harmonic transition-state theory on r²SCAN+rVV10//rev-vdW-DF2 gives AlH(CH3)2* → Al(CH3)2* + H* on Ru-precovered, Al-terminated RuAl(100) (22.3 Ru/nm²) (periodic surface cell of 1.07 square nanometres) (remark: the same calculation in rev-vdW-DF2 missed its lab check on clean surfaces' barriers; a bond is so stretched that an adsorbate may be little more than its pieces; the program warned about an electronic state; an adsorbed state may be short-lived; it may split as it lands; the layer has a lower arrangement that the search missed; the layer is metastable) a log10 of the forward rate constant in s⁻¹ (200 °C) of 12.8, a log10 of the forward rate constant in s⁻¹ (300 °C) of 12.8 and a log10 of the forward rate constant in s⁻¹ (400 °C) of 12.9.

harmonic transition-state theory on optB88-vdW//rev-vdW-DF2 predicts that the elementary reaction cyclo[CH(SiH2)CHCHCHCH]_ads → cyclo[CH(SiH)CHCHCHCH]_ads + H_ads over Mo/Si-terminated tetragonal-phase MoSi2(110) (remark: the same calculation in rev-vdW-DF2 missed its lab check on barriers) has a log10 of the forward rate constant in s⁻¹ (200 °C) of 10.8, a log10 of the forward rate constant in s⁻¹ (300 °C) of 11.3, a log10 of the forward rate constant in s⁻¹ (400 °C) of 11.6 and a log10 of the backward rate constant in s⁻¹ (300 °C, per site at unit coverages) of 11.2.

harmonic transition-state theory on RPBE//rev-vdW-DF2 predicts that the reaction Ir(MeCp)(chd)* → Ir(cyclo[CH2CHCHCHCHCH])(MeCp)* + H* on Ir(211) precovered with 7.7 NH per nm² (1.82 nm² cell, chd: 1,3-cyclohexadiene) (remark: an adsorbate's ring lies on the surface, and has nearly left its metal; the barrier may be far too high, as the path may not begin at the reactant's lowest pose; the barrier may be too low, as DFT didn't follow the whole path; DFT didn't follow the whole path; may be too fast, as any rise to the separated fragments isn't counted; the reactant is unbound in this method, so this means little) has a log10 of the forward rate constant in s⁻¹ (200 °C) of -1.3, a log10 of the forward rate constant in s⁻¹ (300 °C) of 1.4 and a log10 of the forward rate constant in s⁻¹ (400 °C) of 3.2.

harmonic transition-state theory on rev-vdW-DF2 predicts that dissociation of adsorbed Mo(cyclo[CCHCHCHCH])(CO)2(NO) into Mo(CO)2(NO)* and cyclo[CCHCHCHCH]* on Mo(321) (remark: this method missed its lab check on barriers; an adsorbate's ring lies on the surface, and has nearly left its metal) has a log10 of the forward rate constant in s⁻¹ (200 °C) of -0.5, a log10 of the forward rate constant in s⁻¹ (300 °C) of 1.9 and a log10 of the forward rate constant in s⁻¹ (400 °C) of 3.6.

harmonic transition-state theory on rev-vdW-DF2 predicts that the elementary step Co(CO)3(NO)* → Co(CO)2(NO)* + CO* over the Si termination of CoSi2(111) in the presence of preadsorbed cobalt (5.4 atoms/nm²) (periodic surface cell of 1.12 square nanometres) (remark: this method missed its lab check on clean surfaces' barriers; an adsorbed state may be short-lived; it may split as it lands; no saddle was found on the path; may be too fast, as any rise to the separated fragments isn't counted) has a log10 of the forward rate constant in s⁻¹ (200 °C) of 12.6, a log10 of the forward rate constant in s⁻¹ (300 °C) of 12.8 and a log10 of the forward rate constant in s⁻¹ (400 °C) of 12.9.

harmonic transition-state theory on rev-vdW-DF2 predicts that decomposition of surface-bound cyclo[CH(SiH)CHCHCHCH] to surface cyclopentadienyl and surface SiH on Ti5Si3(0001) terminated by both Si and Ti (remark: this method missed its lab check on barriers; the program warned about an electronic state) has a log10 of the forward rate constant in s⁻¹ (200 °C) of 11.2, a log10 of the forward rate constant in s⁻¹ (300 °C) of 11.6, a log10 of the forward rate constant in s⁻¹ (400 °C) of 11.9 and a log10 of the backward rate constant in s⁻¹ (300 °C, per site at unit coverages) of 1.2.

harmonic transition-state theory on optB88-vdW//rev-vdW-DF2 gives the reaction Rh(Me-amd)(CO)2* → Rh(CO)2* + Me-amd* on Rh(111) precovered with 10.2 H per nm² (1.57 nm² cell, Me-amd: N,N'-dimethylacetamidinate) (remark: the same calculation in rev-vdW-DF2 missed its lab check on clean surfaces' barriers; a ligand is bound by another atom than usual; the barrier may be far too high, as the path may not begin at the reactant's lowest pose; DFT didn't follow the whole path; may be too fast, as any rise to the separated fragments isn't counted) a log10 of the forward rate constant in s⁻¹ (200 °C) of 8.9, a log10 of the forward rate constant in s⁻¹ (300 °C) of 9.5 and a log10 of the forward rate constant in s⁻¹ (400 °C) of 9.9.

harmonic transition-state theory on r²SCAN+rVV10//rev-vdW-DF2 gives the elementary step CH3CH2I* → CH3CHI* + H* on O-covered Ru(0001) with 9.8 preadsorbed O atoms per nm² (periodic surface cell of 1.02 square nanometres) (remark: the same calculation in rev-vdW-DF2 missed its lab check on clean surfaces' barriers; the layer rearranges into a higher form than its reference, and a lower one may exist) a log10 of the forward rate constant in s⁻¹ (200 °C) of -0.2, a log10 of the forward rate constant in s⁻¹ (300 °C) of 1.9, a log10 of the forward rate constant in s⁻¹ (400 °C) of 3.5 and a log10 of the backward rate constant in s⁻¹ (300 °C, per site at unit coverages) of 5.2.

harmonic transition-state theory on optB88-vdW//rev-vdW-DF2 gives the reaction SiH2F* → SiHF* + H* on Ni/Si-terminated NiSi(010) (axes b < a < c) (remark: the same calculation in rev-vdW-DF2 missed its lab check on barriers; a bond is so stretched that an adsorbate may be little more than its pieces; the saddle has no imaginary mode on a rigid slab; the barrier may be too low, as DFT didn't follow the whole path) a log10 of the forward rate constant in s⁻¹ (200 °C) of 11.6, a log10 of the forward rate constant in s⁻¹ (300 °C) of 11.8 and a log10 of the forward rate constant in s⁻¹ (400 °C) of 12.0.

harmonic transition-state theory on RPBE//rev-vdW-DF2 predicts that PF2* → PF* + F* on the Al-terminated NiAl(100) surface (remark: an adsorbate has partly split; further bonds break past the saddle) has a log10 of the forward rate constant in s⁻¹ (200 °C) of 13.0, a log10 of the forward rate constant in s⁻¹ (300 °C) of 13.0 and a log10 of the forward rate constant in s⁻¹ (400 °C) of 13.0.

harmonic transition-state theory on r²SCAN+rVV10//rev-vdW-DF2 gives the reaction AlCl4* → AlCl3* + Cl* on Al-terminated D023-ZrAl3(110) (remark: the same calculation in rev-vdW-DF2 missed its lab check on barriers; no saddle was found on the path) a log10 of the forward rate constant in s⁻¹ (200 °C) of 13.0, a log10 of the forward rate constant in s⁻¹ (300 °C) of 13.1, a log10 of the forward rate constant in s⁻¹ (400 °C) of 13.1 and a log10 of the backward rate constant in s⁻¹ (300 °C, per site at unit coverages) of 8.7.

harmonic transition-state theory on r²SCAN+rVV10//rev-vdW-DF2 predicts that CHNH2(a) → NH2(a) + CH(a) at the Si-terminated Mo5Si3(110) surface (remark: the same calculation in rev-vdW-DF2 missed its lab check on barriers) has a log10 of the forward rate constant in s⁻¹ (200 °C) of 5.7, a log10 of the forward rate constant in s⁻¹ (300 °C) of 7.1, a log10 of the forward rate constant in s⁻¹ (400 °C) of 8.2 and a log10 of the backward rate constant in s⁻¹ (300 °C, per site at unit coverages) of -3.5.